r²SCAN gives Si_Ru at the Σ5 (210)[001] STGB of CsCl-type RuAl (substituted for the most compressed Ru atom, one solute atom per 1.19 nm² of grain boundary) (remark: not checked against measurements) a bulk-to-segregation-site energy difference for the solute, substitutional in bulk RuAl as reference (negative = exothermic segregation) of 0.30 eV.